Simulation summary

compound; case; theory; remark; result
N_O near the a-HfO2/a-InGa3Zn2O8 interface; 0.6 Å into the amorphous InGa3Zn2O8 from interface 1, at a site bonded to 1 Ga + 1 Hf + 1 Zn; HISS; "one site in one model; a metastable level in HSE06; the glass itself may hold the carrier; includes a wider rearrangement of the stack; not converged with the cell's size; an unsure charge correction; the same calculation in HSE06 missed its lab check"; (+5/+4) charge transition level above the a-InGa3Zn2O8 VBM 3.14 eV
In interstitial near the amorphous Al2O3/amorphous InGa3Zn2O8 interface; 1.7 Å into the amorphous InGa3Zn2O8 from interface 1, bonded to 5 O at charge +3, bonded to 3 O + 1 Zn at charge +1; DFT-HSE06; "one site in one model; the glass itself may hold the carrier; includes a wider rearrangement of the stack; not converged with the cell's size; this method missed its lab check"; "(+3/+1) charge transition level above the a-InGa3Zn2O8 VBM 2.83 eV; (+3/+1) charge transition level below the CBM of amorphous InGa3Zn2O8 0.03 eV; (+3/+1) charge transition level above the a-Al2O3 VBM 2.58 eV; (+3/+1) charge transition level below the CBM of amorphous Al2O3 2.86 eV"